With WC, we obtain for the Ca-Sc-Al-Zn compound Ca2Sc2AlZn7 (#6) (distant dopant pair) (remark: doubtful: the average over energy may be far from the value at the Fermi level itself, and can even change the other way) a D(E) averaged from about 0.4 eV below to about 0.4 eV above E_F of 0.592 states/eV per atom. With r²SCAN+SOC, we obtain for neutral antisite barium on the indium sublattice in barium indium oxide (BaInO3) (#221) (35-site supercell) a D(E) averaged from about 0.4 eV below to about 0.4 eV above E_F of 0.613 states/eV per atom.